DFT results

Compound & Case & Theory & Remark & Result \\
\hline
a-Ga$_2$O$_3$ & O atom (neighbours Ga at 1.88 Å (which has 5 O), Ga at 1.91 Å (6 O), Ga at 1.93 Å (4 O), Ga at 2.32 Å (5 O); 2.46 Å from the defect) at interstitial H (charge -1; as H on metal; nearest metals Ga at 1.6 Å, Ga at 2.8 Å, Ga at 2.9 Å, Ga at 3.0 Å and Ga at 3.2 Å) & HSE06 ΔSCF on r2SCAN geometries & not checked against measurements; a learned potential made the glass; usually not the lowest form at this charge; without the cell's charged background, about 0.2 eV higher per unit of positive charge & E$_B$(O 1s) − ⟨E$_B$(O 1s, defect-free film)⟩ 0.04 eV \\
RuAl(110) (clean surface) & O atom (bonded to C, and to Ru of the surface; one of 2 alike) of intact adsorbed dicobalt hexacarbonyl tert-butylacetylene, adsorption density 1.00 nm⁻² & RPBE ΔSCF on r2SCAN+rVV10 geometries & not checked against measurements; partly dissociated, with a bond stretched by over 18%; at best metastable, as a reacted form is lower & ΔE$_B$(O 1s) + Φ(adsorbate-free surface), relative to gaseous Co2(CO)6(HC≡CtBu), O bonded to C -3.92 eV \\